Calculated properties

We ran r²SCAN on H interstitial near the amorphous La2O3/amorphous SiO2 interface (a-La2O3 side, 2.8 Å from interface 1, nearest neighbors 1 La and 1 O (q = +1), 4 La (q = -1)) (remark: one site in one model; a metastable level in HSE06; the H stays a proton, with its electrons on the stack's own atoms; the same calculation in HSE06 missed its lab check) and found that its defect level (+1/0) above EV of a-La2O3 is 3.33 eV.
When near-interface oxygen vacancy in a-La2O3/a-HfO2 (interface 2, depth 3.2 Å into a-HfO2, 3 hafnium neighbors) is calculated with HISS (remark: one site in one model; a metastable level in HSE06; the same calculation in HSE06 missed its lab check), the defect level (+1/0) above EV of a-La2O3 is 3.97 eV.